At the r2SCAN level, VW2Mo2 (space group C2/m) shows an elastic tensor component C44 of 135 GPa, an elastic tensor component C55 of 145 GPa, an elastic tensor component C66 of 129 GPa, an elastic tensor component C15 of 15.3 GPa, an elastic tensor component C25 of -25.3 GPa and an elastic tensor component C35 of 11.5 GPa. At the r²SCAN+rVV10 level, CsRbSrI4 (space group I4mm) shows an average QTAIM charge of Cs of 0.86 e, an average QTAIM charge of Rb of 0.88 e, an average QTAIM charge of Sr of 1.51 e and an average QTAIM charge of I of -0.81 e. At the r2SCAN level, CaLaPd10 (space group Pmmm) shows an electron occupation of the 5d subshell per lanthanum atom of 1.8, a centroid of the occupied La 5d PDOS (EF = 0) of -2.70 eV, an electron occupation of the 4f subshell per lanthanum atom of 0.2, a centroid of the occupied La 4f PDOS (EF = 0) of -2.05 eV, an electron occupation of the 4d subshell per palladium atom of 9.3 and a centroid of the occupied Pd 4d PDOS (EF = 0) of -2.60 eV. According to r2SCAN, Y2MnGe3 (space group Pmm2) has an electric field gradient (EFG) Vzz at manganese nuclei of 3.86 ×10²¹ V/m², an EFG asymmetry (Mn) of 0.17, an abs(CQ) for Mn of 30.8 MHz and a highest-frequency Mn NQR line of 9.20 MHz. According to r2SCAN, Cu2AuGe (space group Pnma) has a computed energy gap of 0.00 eV. At the r2SCAN level, NaLiCuF4 (space group Imma) shows a net magnetization of 0.00 μB/atom. According to r²SCAN+rVV10, Cs2BeS2 (space group P21/c) has an effective mass of holes in the a direction of 1.8 m_0 and a mh* (∥ b) of 5.4 m_0. At the r²SCAN+rVV10 level, C24H32N6NiO12 (space group P-1) shows an E above hull of 148 meV/atom, an E_coh per atom of 4.81 eV per atom and a ρ of 1.67 g cm⁻³.